DFT results

Y5Fe2B6 [R-3m] was studied in r2SCAN, where its number of electrons outside the atoms per formula unit equals 0.15.

CB electrons in Ba3Te4O11 [P-1] was studied in r²SCAN+SOC, where its (PF/τ)_max (900 K) equals 5.1 ×10¹⁰ W/(m K² s).

Ni4Rh4Zn [I4/mmm] was studied in r²SCAN+SOC, where its magnetocrystalline anisotropy energy per unit volume equals 2.20 MJ/m³, its magnetic anisotropy energy (MAE) equals 0.19 meV per magnetic atom, its anisotropy field equals 7.6 T, its magnetic hardness parameter equals 2.28 and its theoretical (BH)_max equals 105 kJ/m³.

Within r²SCAN+rVV10 shifted to the HSE06 gap, C10H12N2O [P-1] is found to have an Abbe number (νd) of 13.

Au-197 Mossbauer data on Pr6Fe13Au [I4/mcm] was studied in r2SCAN, where its Au quadrupole splitting equals 2.55 mm/s, its electric field gradient Vzz at Au equals 24.0 ×10²¹ V/m² and its asymmetry parameter η of the Au EFG tensor equals 0.00.

Within r²SCAN+SOC, Ni5Ge [Cmme] is found to have a magnetocrystalline anisotropy energy per unit volume of 0.20 MJ/m³ and a magnetic anisotropy energy (MAE) of 0.020 meV per magnetic atom.

The Tm_Ba defect in hexagonal antiperovskite Ba3SbN was studied in r²SCAN+rVV10 with HSE06 band edges (remark: further charges may be stable; 4f levels left out), where its (0/+1) thermodynamic transition level above the valence band edge equals 1.43 eV.

Nb on W's site in Ag2W2O7 [P-1] (site 2i at 0.23 0.79 0.05, in equilibrium with the phases into which the crystal would decompose) was studied in r²SCAN with HSE06 band edges (remark: further charges may be stable), where its defect formation energy with EF halfway between the VBM and CBM equals 0.35 eV.

Within HSE06+SOC, Hg2GeSiAs4 [I-4] is found to have an undoped Seebeck coefficient at room temperature in the density-of-states scattering model of -178 μV K⁻¹, an undoped Seebeck coefficient at 600 K in the density-of-states scattering model of -87 μV K⁻¹ and an undoped Seebeck coefficient at 900 K in the density-of-states scattering model of -60 μV K⁻¹.

The Pb_Bi defect in bismuth platinate (Bi2Pt2O7) [Fd-3m] (atomic chemical potentials pinned by the products of host decomposition) was studied in r²SCAN with HSE06 band edges, where its defect formation energy with EF halfway between the VBM and CBM equals 0.34 eV.

Within r2SCAN, Sr3Au2Al3 [Cmcm] is found to have an electric field gradient Vzz at Au of 18.8 ×10²¹ V/m², an asymmetry parameter η of the Au EFG tensor of 0.32, an Au quadrupolar coupling constant CQ (absolute value) of 249 MHz and a max. NQR freq. (Au) of 127 MHz.

Sr2Ca3Ga2 [C2/m] was studied in r2SCAN, where its Ga quadrupolar coupling constant CQ (absolute value) equals 25.0 MHz and its max. NQR freq. (Ga) equals 14.1 MHz.